DFT results

With DFT (PBEsol), we obtain for a neutral Re-on-S antisite in ReSTe (space group I-4m2) (24-atom cell, from the pure elements) an E$_{form}$ of 5.3 eV.
Calculations on a neutral S vacancy in rock-salt BaS (space group Fm-3m) (32-atom cell, S-rich) with MACE-MPA-0 (machine-learned potential) yield an E$_{form}$ of 4.2 eV.
Calculations on neutral S$_{i}$ in hexagonal SnSSe (space group P6$_{3}$mc) (biaxially strained by +1.6% in the (0001) plane (ordered-cell indices), supercell of 24 atoms, chemical potentials of the pure elements) with PBE+D3 yield an E$_{form}$ of 1.1 eV.
With DFT (PBEsol), we obtain for neutral Ta$_{i}$ in hexagonal TaPbS$_{2}$ (space group P6$_{3}$/mmc) (32-atom supercell, elemental reference states) (remark: doubtful) an E$_{form}$ of 2.3 eV.
Calculations on a neutral O vacancy (next to 1 P) in Sc2AsPO8 (space group I-4m2) (48-atom cell, from the pure elements) with MACE-MPA-0 (machine-learned potential) yield an E$_{form}$ of 4.5 eV.
With PET-OMat-S (machine-learned potential), we obtain for neutral V$_{S}$ (next to 2 Mo and 1 W) in a sheet of W$_{2}$MoS$_{6}$ (27-atom supercell, elemental reference states) an E$_{form}$ of 2.9 eV.
Calculations on neutral Al$_{Ga}$ (next to 4 N) in orthorhombic Ga$_{2}$Al$_{2}$N$_{3}$P (space group Pmm2) (32-atom supercell, elemental reference states) with DFT-LDA yield an E$_{form}$ of -1.7 eV.
Calculations on neutral P$_{Sb}$ in orthorhombic InGaPSb (space group Pmm2) (biaxially strained by -1.6% in the (001) plane (ordered-cell indices), supercell of 32 atoms, chemical potentials of the pure elements) with DFT-LDA (remark: doubtful: it includes the strain energy of another functional's geometry) yield an E$_{form}$ of -0.1 eV.
With DFT (PBE), we obtain for a neutral Pd-on-Pt antisite in L11 PtPd (space group R-3m) (32-atom cell, Pd-rich) (remark: doubtful: it includes the strain energy of another functional's geometry) an E$_{form}$ of 0.0 eV.
With SevenNet-0+D3(BJ) (machine-learned potential), we obtain for neutral V$_{Mo}$ (next to 6 S) in hexagonal MoSSe (space group P$\bar{6}$m2) (24-atom supercell, elemental reference states) an E$_{form}$ of 5.4 eV.
Calculations on neutral Cd$_{i}$ in rhombohedral CdZnS$_{2}$ (space group R3m) (28-atom supercell, elemental reference states) with DFT (PBEsol) yield an E$_{form}$ of 2.7 eV.
With r2SCAN+D3(BJ), we obtain for neutral V$_{Na}$ in cubic Laves phase Au$_{2}$Na (24-site supercell, μ_Na at the Na-rich limit) (remark: doubtful: it includes the strain energy of another functional's geometry) an E$_{form}$ of 1.8 eV.